α-quartz SiO2(0001) with 9.7 F per nm², C atom (bonded to 3 H and O) of intact adsorbed MeOH, 0.70 nm⁻² coverage by HSE06 ΔSCF on r²SCAN+rVV10 geometries (remark: not checked against measurements) → binding-energy shift of the C 1s XPS peak relative to C attached to 3 H and one O in gaseous methyl alcohol 0.64 eV
pristine monoclinic HfO<sub>2</sub>(001), C atom (in C3H7O; bonded to 3 H and C; one of 2 alike) of reacted iPrOH (split into C3H7O (on Hf) and H (on O)), 0.95 nm⁻² coverage by PBEsol ΔSCF on r²SCAN+rVV10 geometries (remark: not checked against measurements; the surface is metastable, as it has a lower form; other products may be lower) → C 1s CLS referenced to C bonded to 3 H and C in the free iPrOH molecule, mean of 2 such atoms -0.65 eV
hydroxylated α-Al<sub>2</sub>O<sub>3</sub>(0001) surface with 15.3 bridging OH groups per nm², C atom (in a molecule with no bond to the surface; bonded to H, 2 C and Zr; one of 5 alike) of intact adsorbed ZrCp(NMe2)3, 0.73 nm⁻² coverage by PBEsol ΔSCF on r²SCAN+rVV10 geometries (remark: not checked against measurements) → C 1s XPS binding-energy shift vs. the C with H, 2 C and Zr neighbors in gas-phase CpZr(NMe2)3 -0.99 eV